DFT results

orthorhombic ruthenium diboride (space group Pmmn, #59), biaxially strained by +1% in the (010) plane by r²SCAN -> maximum distance from Ru to its first-shell neighbors 2.297 Å, εzz (z normal to the (010) plane) -0.594 %
TiSi2-type RuAl2, biaxially strained by -3% in the (001) plane by r²SCAN -> maximum distance from Ru to its first-shell neighbors 2.632 Å, εzz (z normal to the (001) plane) 1.510 %
orthorhombic ordered SrRu2Si1.5Ge0.5 (space group Amm2, #38), P = 2.5 GPa by r²SCAN -> maximum distance from Ru to its first-shell neighbors 2.438 Å, ΔV/V0 -3.127 %
orthorhombic Mg-Ru-Ga compound MgRuGa (space group Pmmm, #47) by r²SCAN -> maximum distance from Ru to its first-shell neighbors 2.950 Å
orthorhombic titanium ruthenium silicide (Ti2RuSi2) (space group Immm, #71), biaxially strained by +1.6% in the (001) plane by r²SCAN -> maximum distance from Ru to its first-shell neighbors 2.378 Å, εzz (z normal to the (001) plane) -0.917 %